| crystal | symmetry | case | functional | result |
|---|---|---|---|---|
| Mg2ZnO3 | P-3m1 | neutral Mg vacancy (site 1 of 2), 48-atom cell, from the pure elements | DFT-LDA | formation energy 8.0 eV |
| GaAlO₃ | Cm, monoclinic | neutral Vac_{Ga} (6-fold site), 30-atom simulation cell | DFT (PBE) | mean outward displacement of first-shell atoms from the defect site 0.163 Å; greatest distance moved by any host atom 0.322 Å |